Simulation summary

Within r2SCAN+rVV10, GaSCl in Pmn21 is found to have an exfoliation energy of 14.1 meV/Å², an exfoliation energy of 45 meV/atom, a layer ionisation energy of 7.98 eV, a layer electron affinity of 4.15 eV and a layer thickness between outermost nuclei of 5.43 Å.
Within r2SCAN+rVV10, CH5ClNO3PZn in P21/c is found to have an exfoliation energy of 25.5 meV/Å², an exfoliation energy of 35 meV/atom, an exfoliation energy without relaxing the layer of 31.2 meV/Å² and a layer ionisation energy of 7.10 eV.
Within r2SCAN+rVV10, BiNiTe in P3m1, no. 156 is found to have an exfoliation energy of 41.0 meV/Å², an exfoliation energy of 181 meV/atom, a layer states at Fermi level of 0.33 per eV per atom, a layer step in vacuum level of 0.75 eV and a layer thickness between outermost nuclei of 2.51 Å.
MnSiTe3 in R-3 was studied in r2SCAN+rVV10, where its exfoliation energy equals 19.7 meV/Å², its exfoliation energy equals 80 meV/atom, its layer states at Fermi level equals 0.42 per eV per atom and its layer work function equals 5.15 eV.
Na2SnBr6 in P-31m, no. 162 was studied in r2SCAN+rVV10, where its exfoliation energy equals 8.6 meV/Å², its exfoliation energy equals 42 meV/atom and its exfoliation energy from a better stacking equals 10.2 meV/Å².
nickel(II) selenide in P-3m1, no. 164 was studied in r2SCAN+rVV10, where its exfoliation energy equals 22.5 meV/Å², its exfoliation energy equals 68 meV/atom, its exfoliation energy from a better stacking equals 29.0 meV/Å², its layer states at Fermi level equals 0.70 per eV per atom and its layer work function equals 4.89 eV.
Within r2SCAN+rVV10, Ni3P2Se8 in P-3m1, no. 164 is found to have an exfoliation energy of 28.2 meV/Å², an exfoliation energy of 97 meV/atom, a layer ionisation energy of 5.79 eV, a layer electron affinity of 4.83 eV and a layer thickness between outermost nuclei of 9.15 Å.
BiGa2AlSe6 in C2/c, no. 15 was studied in r2SCAN+rVV10, where its exfoliation energy equals 13.8 meV/Å², its exfoliation energy equals 62 meV/atom and its exfoliation energy from a better stacking equals 14.3 meV/Å².
Within r2SCAN+rVV10, Rb(NH3)2Se in C2/c, no. 15 is found to have an exfoliation energy of 12.1 meV/Å², an exfoliation energy of 17 meV/atom, a layer work function of 2.00 eV, a layer thickness between outermost nuclei of 7.89 Å and a layer spacing in the crystal of 9.54 Å.
MnPtSe4 in P2/m was studied in r2SCAN+rVV10, where its exfoliation energy equals 20.3 meV/Å², its exfoliation energy equals 77 meV/atom and its layer ionisation energy equals 5.59 eV.
Within r2SCAN+rVV10, LiSc2I6 in P-1, no. 2 is found to have an exfoliation energy of 12.3 meV/Å², an exfoliation energy of 61 meV/atom and an exfoliation energy from a better stacking of 12.7 meV/Å².
Within r2SCAN+rVV10, C12H10Br2FeN2O6 in P21/c, no. 14 is found to have an exfoliation energy of 17.3 meV/Å², an exfoliation energy of 18 meV/atom, a layer ionisation energy of 3.92 eV and a layer electron affinity of 2.99 eV.
chromium trichloride in R-3, no. 148 was studied in r2SCAN+U+rVV10, where its exfoliation energy equals 13.0 meV/Å², its exfoliation energy equals 50 meV/atom, its layer ionisation energy equals 7.72 eV and its layer electron affinity equals 4.90 eV.
Ce2AgBr8 in C2/m, no. 12 was studied in r2SCAN+rVV10, where its exfoliation energy equals 13.5 meV/Å², its exfoliation energy equals 65 meV/atom, its layer work function equals 6.30 eV and its layer net moment equals 1 μB per formula unit.
Within r2SCAN+U+rVV10, Mn3Sb2O4I4 in Cmce, no. 64 is found to have an exfoliation energy of 14.6 meV/Å², an exfoliation energy of 55 meV/atom and a layer ionisation energy of 5.91 eV.
ZrSe2S in P21/m, no. 11 was studied in r2SCAN+rVV10, where its exfoliation energy equals 21.3 meV/Å², its exfoliation energy equals 52 meV/atom, its layer ionisation energy equals 5.89 eV and its layer electron affinity equals 4.93 eV.